B27 CuY by r²SCAN -> resistivity at 300 K 44.6 μΩ cm
Be2Tc in Fd-3m, #227 by r²SCAN -> formation energy -0.41 eV per atom